DFT (r2SCAN) gives P2Ru2Yb in I4/mmm a root-mean-square displacement of Yb along one axis at 298 K of 0.077 Å, a root-mean-square displacement of Ru along one axis at 298 K of 0.058 Å and a root-mean-square displacement of P along one axis at 298 K of 0.065 Å. r2SCAN+U gives Sr4CrTaO8 in Cmmm (at 600 K) a frequency at 50% cumulative lattice thermal conductivity of 66 cm^-1 and a frequency at 90% cumulative lattice thermal conductivity of 394 cm^-1. hybrid DFT (HSE06) gives p-type carriers in ErO8P2Rb3 in P-3m1 (remark: The holes are so heavy that they may hop rather than move in bands, which the calculation assumes) a thermoelectric power at 600 K and a carrier density of 1e+18 cm⁻³ of 839 μV K⁻¹, a thermoelectric power at 600 K and a carrier density of 1e+19 cm⁻³ of 640 μV K⁻¹, a thermoelectric power at 600 K and a carrier density of 1e+20 cm⁻³ of 442 μV K⁻¹ and a thermoelectric power at 600 K and a carrier density of 1e+21 cm⁻³ of 242 μV K⁻¹. DFT (r2SCAN) gives magnesium orthovanadate (Mg3V2O8) in R-3m a mean α_L (100 K) of 2.9 ppm/K, a mean α_L (200 K) of 6.9 ppm/K, a mean α_L (300 K) of 8.8 ppm/K, a mean α_L (400 K) of 9.8 ppm/K, a mean α_L (500 K) of 10.4 ppm/K and a mean α_L (700 K) of 10.9 ppm/K. r2SCAN+U predicts that Mn2TiO4 in P4322 (at 300 K) has a frequency at 50% cumulative lattice thermal conductivity of 55 cm^-1 and a frequency at 90% cumulative lattice thermal conductivity of 101 cm^-1. r2SCAN+rVV10 predicts that AlSiTe3 in P-31m (temperature: 300 K) has a lattice heat conductivity of 4.7 W m⁻¹ K⁻¹, a phonon thermal conductivity of the isotopically pure crystal of 4.9 W m⁻¹ K⁻¹, a κ_lat (grain size 100 nm) of 3.1 W m⁻¹ K⁻¹, a lattice thermal diffusivity (D_lat) of 3.6 mm²/s, an isochoric volumetric heat capacity of 1.31 MJ/(m³ K) and a mode-heat-capacity-weighted average anharmonic linewidth as a percentage of frequency of 2.0. DFT (r2SCAN) predicts that Cu2Cr3HfSe8 in R-3m has a vibrational contribution to the free energy at 50 K of 30 meV atom⁻¹, a vibrational contribution to the free energy at 100 K of 26 meV atom⁻¹, a vibrational contribution to the free energy at 200 K of 6 meV atom⁻¹, a vibrational contribution to the free energy at 298 K of -25 meV atom⁻¹, a vibrational contribution to the free energy at 600 K of -161 meV atom⁻¹ and a vibrational contribution to the free energy at 1000 K of -402 meV atom⁻¹. DFT (r2SCAN) gives K2O12P4Sr in I-4 (temperature: 300 K) a lattice contribution to the thermal conductivity along a within one grain of size 100 nm of 0.92 W m⁻¹ K⁻¹, an intragrain lattice thermal conductivity along b for a grain size of 100 nm of 0.92 W m⁻¹ K⁻¹ and a single-grain lattice thermal conductivity κ_l (c axis, 100 nm grain) of 0.71 W m⁻¹ K⁻¹.